Calculated properties

Within RPBE, Mg diffusion in bulk Cu (remark: the same calculation in r2SCAN missed its lab check) is found to have an E<sub>a</sub> (diffusion, incl. any defect formation) of 1.54 eV.
Re diffusion in Ru (bulk) was studied in DFT-PBEsol (remark: the same calculation in r2SCAN missed its lab check), where its E<sub>a</sub> (diffusion, incl. any defect formation) equals 5.60 eV.
Within RPBE, interfacial diffusion of Pd at the Ir(111)/α-quartz SiO<sub>2</sub>(0001) coincidence interface with O termination (13:4 coincidence cell, rotation angle 13.9°, SiO<sub>2</sub> strained by -0.4% and -0.4%) (remark: the same calculation in r2SCAN missed its lab check; an idealized interface) is found to have an activation enthalpy of diffusion in the [-101] direction, including any defect formation enthalpy of 2.39 eV, an activation enthalpy of diffusion in the [1-21] direction, including any defect formation enthalpy of 2.39 eV, a change in diffusion activation energy from bulk to boundary (direction of lowest activation energy) of -1.53 eV and a lowest grain-boundary diffusion activation energy relative to bulk, including the segregation energy of -2.49 eV.
Within DFT-PBEsol, Mg diffusion along the Σ3(112)[1-10] symmetric tilt GB in fcc Rh (remark: the same calculation in r2SCAN missed its lab check) is found to have an activation enthalpy of diffusion in the [1-10] direction, including any defect formation enthalpy of 2.74 eV, an activation enthalpy of diffusion in the [11-1] direction, including any defect formation enthalpy of 2.85 eV, a change in diffusion activation energy from bulk to boundary (direction of lowest activation energy) of -1.19 eV and a lowest grain-boundary diffusion activation energy relative to bulk, including the segregation energy of -1.42 eV.
Th diffusion along the Σ5 (001) twist grain boundary in fcc Ir was studied in DFT-PBEsol (remark: the same calculation in r2SCAN missed its lab check), where its activation enthalpy of diffusion in the [310] direction, including any defect formation enthalpy equals 4.65 eV, its activation enthalpy of diffusion in the [-130] direction, including any defect formation enthalpy equals 4.65 eV, its change in diffusion activation energy from bulk to boundary (direction of lowest activation energy) equals 1.27 eV and its lowest grain-boundary diffusion activation energy relative to bulk, including the segregation energy equals -2.18 eV.
Within DFT-PBEsol, Re diffusion in Mo (bulk) (remark: the same calculation in r2SCAN missed its lab check) is found to have an E<sub>a</sub> (diffusion, incl. any defect formation) of 4.31 eV.
Within RPBE, B diffusion along the coincidence interface of Rh(111) with Ti-terminated TiN(111) (matched at 16:13 surface cells, rotated by 13.9°, TiN strained by -0.4% and -0.4%) (remark: the same calculation in r2SCAN missed its lab check; an idealized interface) is found to have an activation enthalpy of diffusion in the [-101] direction, including any defect formation enthalpy of 1.78 eV, an activation enthalpy of diffusion in the [1-21] direction, including any defect formation enthalpy of 1.78 eV, a change in diffusion activation energy from bulk to boundary (direction of lowest activation energy) of -0.26 eV and a lowest grain-boundary diffusion activation energy relative to bulk, including the segregation energy of -0.55 eV.
Within DFT-r2SCAN, Mg diffusion along the coincidence interface of Cu(111) with Ta-terminated WC-type TaN(0001) (matched at 4:3 surface cells, rotated by 30°, TaN strained by -0.6% and -0.6%) (remark: this method missed its lab check; an idealized interface) is found to have an activation enthalpy of diffusion in the [-101] direction, including any defect formation enthalpy of 1.20 eV, an activation enthalpy of diffusion in the [1-21] direction, including any defect formation enthalpy of 1.20 eV, a change in diffusion activation energy from bulk to boundary (direction of lowest activation energy) of -0.59 eV and a lowest grain-boundary diffusion activation energy relative to bulk, including the segregation energy of -0.62 eV.
Sn diffusion along the coincidence interface of Cu(111) with Ti(0001) (coincidence lattice with 4:3 surface cells, θ = 30°, ε(Ti) = -0.6%, -0.6%) was studied in DFT-r2SCAN (remark: this method missed its lab check; an idealized interface; may depend on the cell's width), where its activation enthalpy of diffusion in the [-101] direction, including any defect formation enthalpy equals 1.13 eV, its activation enthalpy of diffusion in the [1-21] direction, including any defect formation enthalpy equals 1.13 eV, its change in diffusion activation energy from bulk to boundary (direction of lowest activation energy) equals -0.55 eV and its lowest grain-boundary diffusion activation energy relative to bulk, including the segregation energy equals -0.80 eV.